Simulation summary

## initially bare tetragonal SrTiO3(001), SrO-ended, after replacing 5.0 O per nm² by S, reaction O(surface) + H2S(g) → S(surface) + H2O(g), 1.21 nm² cell
RPBE//r²SCAN+rVV10 results
remark: not checked against measurements
ΔE$_{r}$ averaged over coverage from 0 to this value: -0.59 eV
average ΔE of reaction over the coverage range from 2.5 per nm² to the present coverage: -0.15 eV

## (101) surface of α-cristobalite SiO$_{2}$ with 4.9 Q³ silanols/nm², band of the symmetric Si-C stretch of CH3 bonded to Si (mixed with the symmetric Si-O stretch of O bonded to two Si; one mode per cell) at the reacting site before the step O-SiMe3* + InMe3 → O-InMe2* + SiMe4 (earlier: SiMe3(NMe2) binds at O-H and loses NMe2 as HNMe2), 1.6 nm² cell
GGA-PBEsol results
remark: such values missed their lab check in r2SCAN+rVV10; less sure, as it couples to atoms that were held
harmonic frequency ω: 586 cm^-1

## ZrI$_{4}$-then-SiH$_{2}$Cl$_{2}$ thermal ALD process for ZrSi$_{2}$ on Si-terminated ZrSi$_{2}$(021) (axes c < a < b), doses: 10 Pa for 2 s then 100 Pa for 10 s, with 5 s purges
a mean-field microkinetic model on RPBE//rev-vdW-DF2 (worse than guessing on published processes) results
remark: this model missed its lab check; some by-products' volatility is assumed; no growth of ZrSi2; that may be false, as this functional puts deposition too far uphill
net Si GPC at 100 °C: 0.00 atoms/nm²
net Zr GPC at 100 °C: 0.00 atoms/nm²
net Si GPC at 200 °C: 0.00 atoms/nm²
net Zr GPC at 200 °C: 0.00 atoms/nm²
net Si GPC at 300 °C: 0.00 atoms/nm²
net Zr GPC at 300 °C: 0.00 atoms/nm²

## H-terminated Si(100)-(2×1) (one H per dimer atom), etch step (*Si)2(*SiH)Si• + SF6(g) → (*Si)2(*SiH)SiF + SF5(g) (the dangling bond taking F from SF6), 1.18 nm² cell
HSE06-D3(BJ)//r²SCAN+rVV10 results
remark: this method missed its lab check on barriers; semilocal DFT tends to lower or remove radicals' barriers
activation energy E$_{a}$ with respect to the adsorbed reactant state: 0.59 eV
transition-state energy relative to the separated reactants: 0.36 eV
reverse activation energy relative to the adsorbed products: 1.99 eV
max(E$_{later}$ − E$_{earlier}$) over all pairs of states on the reaction pathway, desorption included: 0.59 eV

## 2H-WS$_{2}$, Nb dopant on a W site complexed with a W-site vacancy, 2H polytype, at the measured lattice, charge -1, atom: S with 1 W at 2.36 Å and 1 Nb at 2.40 Å, 2.4 Å from the defect
r²SCAN results
ground-state Bader charge of S: -0.66 e
change in S Bader charge relative to the perfect crystal: 0.02 e

## gallium zinc oxide (amorphous, 2 Ga per 1 Zn), nearest metal to an H on metal at an O vacancy holding two H (charge +2)
r²SCAN results
remark: such values missed their lab check; a learned potential made the glass; most sites include a lasting rearrangement of the glass
arithmetic mean of the unsigned ⁷¹Ga quadrupole couplings C_Q (eQV_zz/h) at 7 such gallium sites: 17.8 MHz
lowest absolute value of e²qQ/h (C_Q) for ⁷¹Ga among 7 such sites occupied by gallium: 9.9 MHz
maximum magnitude of C_Q(⁷¹Ga) over 7 such Ga sites: 24.8 MHz
1σ spread of the ⁷¹Ga NQCC (C_Q, absolute value) across 7 Ga-occupied sites: 6.4 MHz
average absolute ⁷¹Ga C_Q of the 4 Ga sites with 3 O bonds and 1 H bonds: 19.3 MHz
average absolute ⁷¹Ga C_Q of the 3 Ga sites with 4 O bonds and 1 H bonds: 15.8 MHz

## H interstitial in an amorphous Sn-Zn mixed oxide (Sn:Zn = 1:2 by moles of metal), 154-atom sample no. 1, Fermi level at the conduction band minimum, against ½H2
HISS results
remark: a learned potential made the glass; not checked against measurements
ΔE$_{f}$ of the most stable configuration among the sites, q = +1: -0.94 eV
defect formation energy at the lowest-energy site (q = -1, only the hydride counted for q = -1): 0.14 eV

## 6-layer stack of BN in Ab Bc Ab Ca Bc Ca stacking, sites lettered from the bottom, anions in capitals
optB86b-vdW results
remark: not checked against measurements
VBM relative to the vacuum level above: -5.916 eV
CB edge position vs. top vacuum level: -1.882 eV

## GaAl7N8 (Cm), interstitial Ar, an ordered alloy
HSE results
remark: the carriers may be the host's own; a lower state may be missing; a charge may not be stable; this method missed its lab check on levels
zero-phonon line energy E$_{ZPL}$ for capture of an electron by the defect with charge +1: 4.01 eV
Franck-Condon shift d$_{FC}$ for capture of an electron by a center of charge +1: 1.18 eV
mean energy of the phonons coupled to electron capture by a center of charge +1: 80 meV
lower bound to the Huang-Rhys S factor for electron capture at a centre in charge state +1: 14.8
classical nonradiative multiphonon (NMP) barrier for electron capture in charge state +1: 1.69 eV
emission peak energy for radiative electron capture in charge state +1: 2.83 eV

## β-Ga$_{2}$O$_{3}$ (C2/m, no. 12), In dopant on a Ga site complexed with a Ga-site vacancy, charge -1, spin 1, on the Ga site with 4 O at a mean 1.84 Å and the Ga site with 6 O at a mean 2.00 Å, about Cs symmetry, nucleus: O with 2 Ga at 1.97 to 1.98 Å, 7.45 Å from the atom with the most spin
HSE results
spin-up minus spin-down p occupation in the atom's PAW sphere: 0.732 electrons

## Ru (P63/mmc), adsorbed atomic P on the (0001) surface, unreconstructed, with the A step (close-packed, with a square microfacet), on the vicinal (01-19) surface with terraces 10.5 Å wide on average, between A and B steps in turn, one P per 8.1 Å of step, with P at the step, in an fcc hollow, bonded to 1 Ru of the step's edge and 2 Ru of the terrace
GGA-PBEsol results
height relative to the unrelaxed step edge: 1.71 Å
Δx from the unrelaxed step edge (+x towards the lower terrace): -1.54 Å
shortest P-Ru interatomic distance: 2.31 Å

## Ir(CH$_{2}$CHCH$_{2}$)(CO)$_{3}$* → Ir(CH$_{2}$CHCH)(CO)$_{3}$* + H* on Ir(111) precovered with 7.4 O/nm², 1.61 nm² cell
rev-vdW-DF2 results
remark: this method missed its lab check on clean surfaces' barriers; a ligand is bound by another atom than usual; an adsorbed state may be short-lived; the barrier may be far too high, as the path may not begin at the reactant's lowest pose
E$_{TS}$ − E$_{IS}$, with the adsorbed reactant as initial state: 1.32 eV

## reaction AlH$_{3}$(N(CH$_{3}$)$_{3}$)* → AlH$_{2}$(N(CH$_{3}$)$_{3}$)* + H* on Mo(110) precovered with 10.7 F per nm², 1.12 nm² cell
optB88-vdW//rev-vdW-DF2 results
remark: the same calculation in rev-vdW-DF2 missed its lab check on clean surfaces' barriers; the layer has a lower arrangement that the search missed; the layer rearranges into a higher form than its reference, and a lower one may exist
transition-state level on the energy profile, with the gas-phase reactant as zero: -3.11 eV
ΔE$_{TS}$ relative to the clean surface (gas-phase reference for both): 0.21 eV

## clean (110) facet of RuAl, ordered monolayer of the alcohol C8H18O (R-OH → RO* + ½ H2, R = octyl), 3.19 molecules per nm², 2 per cell
rev-vdW-DF2 results
remark: this kind of calculation missed its lab check; r2SCAN+rVV10's magnetism here may be an artefact; such tilts were far too large
mean tilt angle θ of the tails relative to the surface normal: 58 deg

## amorphous In-Zn oxide (In:Zn = 1:3), In atom (bonded to 6 O; 3.87 Å from the defect) at interstitial H (charge -1; as a hydroxyl; nearest metals Zn at 2.5 Å, Zn at 2.6 Å, Zn at 2.7 Å, Zn at 2.7 Å and Zn at 2.8 Å)
LAK on r²SCAN geometries results
remark: such values missed their lab check, which had only other elements; a learned potential made the glass; it may ionize in a larger cell; metals trap two of the electrons, and in HSE06 such forms are almost never as stable as charge +1; includes a lasting rearrangement of the glass
indium-115 quadrupolar coupling C_Q: 136 MHz

## third first-order saddle point for HF$_{2}$⁻-induced rupture of the Si-Si bond in a SiH(SiH$_{3}$)$_{2}$-SiH$_{3}$ cluster representing silicon, in aqueous solution, 1 further explicit water, etchant at 1 mol/L, associative path; at this point: H transfer
B3LYP-D4/C-PCM results
Si–Si_LG distance (LG: leaving group): 3.697 Å
abs(ν$_{imag}$): 561 cm^-1